{"compound": "Ca2MgN2", "space_group": "C2/m, No. 12", "system": "(001)-plane biaxial strain: -1%", "method": "DFT (PBEsol)", "min. optical phonon freq. at Γ (imag. as negative) [cm⁻¹]": 147.6}